Calculated properties

With HSE06 on r2SCAN geometries, we obtain for an O atom (bonded to 1 In and 3 Zn; 2.94 Å from the defect) at an O vacancy (charge +2; the missing O was bonded to 1 In and 3 Zn; nearest metals Zn at 2.3 Å, Zn at 2.3 Å, Zn at 2.5 Å, In at 2.5 Å and Zn at 3.1 Å) in amorphous indium zinc oxide with an atomic In:Zn ratio of 1:3 (remark: such values missed their lab check; a learned potential made the glass; includes a lasting rearrangement of the glass) a quadrupole coupling C_Q of ¹⁷O of 2.71 MHz. Calculations on a 5-atom Zn cluster on Al(111) (lowest form found, unreacted with the surface) with PBEsol (remark: the same calculation in r2SCAN+rVV10 missed its lab check; a larger cell may hold a lower, longer shape) yield a binding energy per atom against isolated adatoms (positive if bound) of 0.36 eV, an energy to detach one atom as an isolated adatom of 0.49 eV, an energy per atom relative to the bulk metal of 0.26 eV, a binding energy per atom against free atoms (positive if bound) of 1.32 eV and an energy to split into adsorbed clusters of 3 and 2 atoms of 0.70 eV. With PBEsol ΔSCF on r2SCAN+rVV10 geometries, we obtain for a surface Al atom (bonded to 3 O, and to Cl of the adsorbate; 0.5 Å below the adsorbate-free surface's top heavy atom) beside intact adsorbed AlCl3 on bare amorphous Al2O3 (coverage 0.90 per nm²) (remark: its lab check passed, but had no case like this; one small patch, and a learned potential made the glass; partly dissociated, with a bond stretched by over 18%; a bond of the surface opens) a core-level Al 2p3/2 binding-energy shift (relative to the substrate's own line) of 0.75 eV. With rev-vdW-DF2, we obtain for the dissociation of adsorbed CH₃C(CH)OH into adsorbed CH₃C(C)OH and H on Ir(100) a C-H distance in the transition state (breaking bond) of 1.39 Å, a magnitude of the transition state's imaginary frequency (rigid slab) of 578 cm-1, a net Bader charge on the adsorbate in the transition state of -0.27 e and a zero-point correction to the forward barrier of -0.13 eV. With r2SCAN ΔSCF on r2SCAN+rVV10 geometries, we obtain for a Zr atom (bonded to 3 N and 5 C, and to 2 O of the surface) of intact adsorbed ZrCp(NMe2)3 on bare (-111) surface of monoclinic HfO₂ (coverage 0.76 per nm²) (remark: its lab check passed, but had no case like this; its calibration, in a metal, may not carry over; less sure for a transition metal in a compound) a core-level Zr 3d5/2 binding energy (from the vacuum level of the adsorbate-free surface, calibrated to one measured line) of 186.22 eV. With PBEsol ΔSCF on r2SCAN+rVV10 geometries, we obtain for a surface O atom (bonded to 3 Zr, and to Ti of the adsorbate; 0.4 Å below the adsorbate-free surface's top heavy atom) beside intact adsorbed Ti(NMe2)4 on bare (-111) surface of monoclinic ZrO₂ (coverage 0.75 per nm²) (remark: its lab check passed, but had no case like this) a core-level O 1s binding energy (from the vacuum level of the adsorbate-free surface, calibrated to one measured line) of 535.07 eV and a core-level O 1s binding-energy shift (relative to the substrate's own line) of -0.27 eV. Calculations on Co diffusion along the coincidence interface of Ru(0001) with N-terminated TiN(111) (matched at 16:13 surface cells, rotated by 13.9°, TiN strained by 0.3% and 0.3%) with r2SCAN (remark: this method missed its lab check; an idealized interface) yield a migration barrier of the pair of substitutional Co and a vacancy on Ru sites (along [2-1-10]) of 2.16 eV, a migration barrier of the pair of substitutional Co and a vacancy on Ru sites (along [01-10]) of 2.16 eV, a migration barrier of the Co interstitial or interstitialcy (along [2-1-10]) of 2.14 eV and a migration barrier of the Co interstitial or interstitialcy (along [01-10]) of 2.14 eV. With binary-encounter-Bethe (BEB) theory on G0W0 levels//ωB97X-D3(BJ), we obtain for gaseous SnEt2Cl2 (name: dichlorodiethyltin) (remark: not checked against measurements) an electron-impact ionization rate coefficient (Maxwellian electrons, kT = 2 eV) of 4.6e-16 m³/s, an electron-impact ionization rate coefficient (Maxwellian electrons, kT = 3 eV) of 4.3e-15 m³/s, an electron-impact ionization rate coefficient (Maxwellian electrons, kT = 5 eV) of 3e-14 m³/s and an electron-impact ionization rate coefficient (Maxwellian electrons, kT = 10 eV) of 1.6e-13 m³/s. Calculations on Ru(acac)2(CO)2 adsorbed on Ru(10-15) precovered with 5.9 O per nm² (1.69 nm² cell, acac: acetylacetonate) with rev-vdW-DF2 (remark: this method missed its lab check on clean surfaces; the layer rearranges into a higher form than its reference, and a lower one may exist; the search may have missed a lower arrangement of the layer) yield an adsorption energy (negative if bound) of -1.99 eV. Calculations on splitting of CH₂* into CH* and H* on Si-terminated RhSi(011) in the MnP structure type, indexed with b < a < c, precovered by 12.6 Si per square nanometre (1.58 nm² cell) with rev-vdW-DF2 (remark: the search may have missed a lower arrangement of the layer) yield a C-H distance in the transition state (breaking bond) of 1.74 Å, a magnitude of the transition state's imaginary frequency (rigid slab) of 749 cm-1, a net Bader charge on the adsorbate in the transition state of -1.96 e and a zero-point correction to the forward barrier of -0.17 eV. Calculations on the elementary step Al(CH₃CH(CH₂)CH₃)(C5H4Et)* -> Al(CH₃CH(CH₂)CH₃)* + C5H4Et* over Al/Ru-terminated RuAl(110) with rev-vdW-DF2 (remark: this method puts whole depositions too far uphill; an adsorbate's ring lies on the surface, and has nearly left its metal) yield a reaction energy (each species adsorbed separately) of -0.38 eV. With r2SCAN+rVV10, we obtain for a top Hf atom (originally bonded to 6 F) carrying 4 NH2 (the surface has 4 F fewer) on HfF4(100) (1.52 nm² cell) a Bader charge of the Hf atom of 2.69 e, a total Bader charge of the ligands of -2.28 e, an outward displacement of the Hf atom of 0.09 Å, a length of the Hf atom's shortest bond to the surface of 2.09 Å and a number of the Hf atom's remaining bonds to the surface of 2.